Computed values

Crystal	Symmetry	Method	Result
VRh5Zn4	#123	r²SCAN	magnetic moment on the vanadium atom 0.77 μB
LiSr2PtN2	#47	r²SCAN	4d-projected local density of states at the Fermi level per eV per strontium atom 0.081; 5d-projected local density of states at the Fermi level per eV per platinum atom 0.33; 2p-projected local density of states at the Fermi level per eV per nitrogen atom 0.17
Y6GeAs3S2	#12	r²SCAN	Ge-site Vzz -0.81 ×10²¹ V/m²; EFG asymmetry parameter η at the Ge site 0.26; size of the Ge NMR quadrupolar coupling CQ 3.84 MHz; highest ν_NQR(Ge) 0.636 MHz; S-site Vzz 0.83 ×10²¹ V/m²; EFG asymmetry parameter η at the S site 0.79
CsNiInCl6	#149	r2SCAN+U+rVV10	magnetization 0.085 T
BaLaRh2In4	#38	r²SCAN	formation enthalpy -0.7 eV/atom
Cs4TlPu3O12	I4/mmm	r2SCAN+U	net spin moment with SOC 2.89 μB per formula unit
NdNiAl	#189	r²SCAN	lightness (L*) 80; CIE a* -2; yellowness (b*) 2; CIELAB chroma 3
TlIn3Br4	#65	r2SCAN+rVV10 shifted to the HSE06 gap	refractive index extrapolated to infinite wavelength 2.41; electronic contribution to the dielectric constant 5.80; refractive index at 589 nm 2.71; double refraction at long wavelengths 0.001; birefringence (λ = 589 nm) 0.001; photon energy hν at the 1 per micron onset of direct absorption 1.69 eV